## individual Co adatom on Cu(100) at +1.5% (tensile) in-plane biaxial strain
transition-state theory on r2SCAN+rVV10 results
remark: not checked against measurements; the prefactor is assumed, and may be tenfold off
per-path rate constant for adatom exchange with a surface atom at 25 °C: 0.18 s⁻¹
per-path rate constant for adatom exchange with a surface atom at 100 °C: 85 s⁻¹
per-path rate constant for adatom exchange with a surface atom at 250 °C: 96000 s⁻¹
per-path rate constant for adatom exchange with a surface atom at 400 °C: 4.7e+06 s⁻¹

## a single Cu adatom on W(110) with Zn in a quarter of its top layer
transition-state theory on RPBE with r2SCAN+rVV10's prefactor results
remark: not checked against measurements; the added element's arrangement is assumed; the prefactor is assumed, and may be tenfold off
per-path rate constant for adatom exchange with a surface atom at 25 °C: 14 s⁻¹
per-path rate constant for adatom exchange with a surface atom at 100 °C: 2300 s⁻¹
per-path rate constant for adatom exchange with a surface atom at 250 °C: 770000 s⁻¹
per-path rate constant for adatom exchange with a surface atom at 400 °C: 1.9e+07 s⁻¹

## a single Cu adatom on Mo(110) with Au in a quarter of its top layer
transition-state theory on PBEsol with r2SCAN+rVV10's prefactor results
remark: not checked against measurements; the added element's arrangement is assumed; the prefactor is assumed, and may be tenfold off
per-path rate constant for adatom exchange with a surface atom at 25 °C: 170 s⁻¹
per-path rate constant for adatom exchange with a surface atom at 100 °C: 18000 s⁻¹
per-path rate constant for adatom exchange with a surface atom at 250 °C: 3.8e+06 s⁻¹
per-path rate constant for adatom exchange with a surface atom at 400 °C: 7.3e+07 s⁻¹